According to GGA-PBE, Fe substituting for Ru in MoRu in P-6m2 (1 in 18) has a density of states within about 0.4 eV of the Fermi level of 0.961 states/eV per atom, a spin polarisation near the Fermi level of -3.72 %, a net spin moment of the cell of 1.017 μB and a largest spin moment on one atom of 1.622 μB.
At the r²SCAN level, Te-site Br (next to 6 Ge) in Ge2SbAuTe5 in P3m1 (site fraction 1/20) shows a density of states within about 0.4 eV of the Fermi level of 0.354 states/eV per atom.